{"compound": "MgYAuGa", "space_group": "F-43m", "system": "+2% strain applied along the [110] axis", "method": "r2SCAN+SOC", "remark": "doubtful", "DOS near EF (about ±0.2 eV) [states/eV per atom]": 0.321, "mean Fermi speed [10⁵ m/s]": 8.522}
{"compound": "La2AsTe", "space_group": "P4/mmm", "method": "DFT-HSE06", "mean atomic volume [Å3/atom]": 31.5}
{"compound": "ZrMoN2", "space_group": "Pmmn", "system": "using the ZrTiN2 cell parameters", "method": "optB88-vdW", "DOS near EF (about ±0.2 eV) [states/eV per atom]": 0.583}
{"compound": "YNi2Si2", "space_group": "I4/mmm", "system": "ε_biax = -1% in the (110) plane", "method": "PET-OMAD-S (machine-learned potential)", "remark": "without LO-TO splitting", "highest optical phonon frequency at Γ [cm⁻¹]": 415}
{"compound": "Bi2OS2", "space_group": "Ibam", "method": "DFT (LDA)", "remark": "doubtful: it includes the strain energy of another functional's geometry", "ΔHf [eV atom⁻¹]": -0.78}
{"compound": "half-Heusler ZrPdGe", "space_group": "F-43m", "method": "DFT-r2SCAN", "ΔHf [eV atom⁻¹]": -0.86}
{"compound": "SrPdMg", "space_group": "P-6m2", "system": "using the SrPdIn cell parameters", "method": "DFT-r2SCAN", "avg. NN distance rNN [angstrom]": 2.943, "average distance from the Mg site to its 3 nearest neighbors [angstrom]": 2.678}
{"compound": "VW2", "space_group": "I4/mmm", "method": "DFT (LDA)", "mean atomic volume [Å3/atom]": 14.4}
{"compound": "rock-salt TiC", "space_group": "Fm-3m", "system": "+2% uniaxial strain along [111]", "method": "DFT-r2SCAN", "lowest Γ-point phonon frequency excluding acoustic modes (imaginary reported as negative) [cm⁻¹]": 491.4}
{"compound": "SbGeSi6", "space_group": "R3", "method": "DFT-PBEsol", "ρ_calc [g/cm3]": 3.821, "avg. NN distance rNN [angstrom]": 2.399, "unit-cell edge length a [angstrom]": 9.740, "c-axis lattice parameter [angstrom]": 5.759, "average distance from the Sb site to its 5 nearest neighbors [angstrom]": 2.725}
{"compound": "CaS2", "space_group": "C2/c", "method": "DFT-r2SCAN", "S-site bond distance averaged over the first neighbor shell [angstrom]": 2.118}
{"compound": "MgZrZn", "space_group": "P4/nmm", "method": "DFT-HSE06", "mean atomic volume [Å3/atom]": 19.8}
{"compound": "HfV2PtS8", "space_group": "C2/m", "method": "SevenNet-0 (machine-learned potential)", "mean atomic volume [Å3/atom]": 19.5}
{"compound": "In4GaPAs4", "space_group": "R3m", "system": "ε_biax = +3% in the (0001) plane", "method": "DFT-PBEsol", "E(ε) − E(0) [meV atom⁻¹]": 17.20, "avg. in-plane stress (+ = tension) [GPa]": 3.321}
{"compound": "BaSrCrTaO6", "space_group": "F-43m", "system": "P = 4 GPa", "method": "MACE-MPA-0 (machine-learned potential)", "remark": "not the ground state; without LO-TO splitting", "highest optical phonon frequency at Γ [cm⁻¹]": 817}
{"compound": "Hf5Pt3", "space_group": "P-4m2", "system": "+3% strain applied along the [001] axis", "method": "optPBE-vdW", "DOS near EF (about ±0.2 eV) [states/eV per atom]": 0.756, "E(ε) − E(0) [meV atom⁻¹]": 13.35, "applied uniaxial stress (σ > 0 for tension) [GPa]": 7.179}
{"compound": "YPd6Al", "space_group": "P4/mmm", "method": "DFT-PBEsol", "calculated energy gap [eV]": 0.00}
{"compound": "Cu2Ga2Se3S", "space_group": "C2", "method": "DFT-HSE06", "calculated minimum vertical band gap [eV]": 1.551, "observed": "CuGaS0.5Se1.5 (alloy, I-42d): optical gap = 1.67 eV (absorption)"}
{"compound": "Ti2Zn3Ga", "space_group": "Pmm2", "system": "using the Zr2Zn3Ga cell parameters", "method": "vdW-DF3-opt2", "DOS near EF (about ±0.2 eV) [states/eV per atom]": 0.741}
{"compound": "ZnGa2SiN4", "space_group": "I-42m", "system": "on the lattice of ZnIn2SiN4", "method": "evGW0@PBEsol", "calculated energy gap [eV]": 2.67}
{"compound": "Na2HgSiS4", "space_group": "I-42m", "system": "on the lattice of Na2HgSiSe4", "method": "DFT-r2SCAN", "calculated minimum vertical band gap [eV]": 1.416}
{"compound": "Cu2Al", "space_group": "Fm-3m", "method": "DFT (LDA)", "DOS near EF (about ±0.2 eV) [states/eV per atom]": 0.376, "mean Fermi speed [10⁵ m/s]": 11.22}
{"compound": "Sn4SiGe3", "space_group": "Pmm2", "system": "+6.75% shear strain between [001] and [100]", "method": "DFT-HSE06", "DOS near EF (about ±0.2 eV) [states/eV per atom]": 0.050, "E(ε) − E(0) [meV atom⁻¹]": 16.81, "shear stress [GPa]": 2.772}
{"compound": "VPt", "space_group": "P4/mmm", "system": "+1% uniaxial strain along [001]", "method": "DFT-PBEsol", "remark": "without LO-TO splitting", "highest optical phonon frequency at Γ [cm⁻¹]": 224}